With r²SCAN, we obtain for Mn replacing Si at the Σ11 (113)[1-10] STGB in fluorite-structure CoSi$_2$ (substitutional at the most compressed Si site, one solute per 0.94 nm²) (remark: not checked against measurements) a segregation energy from a substitutional site in bulk CoSi2 (negative if bound) of -0.40 eV.